Computed values

- orthorhombic CaYAlSi in #38: PBEsol average volume per atom 24 Å^3/atom
- tetragonal Pd2AgHg in #123: r2SCAN average volume per atom 17 Å^3/atom
- rhombohedral SrGaPO in #160: r²SCAN+rVV10 calculated density 4.31 g cm⁻³, ΔE vs. competing phases 20 meV atom⁻¹, cohesive energy 4.66 eV/atom
- monoclinic SrLaAgHgO4 in #10: r2SCAN calculated density 6.30 g cm⁻³, ΔE vs. competing phases 18 meV atom⁻¹, cohesive energy 4.66 eV/atom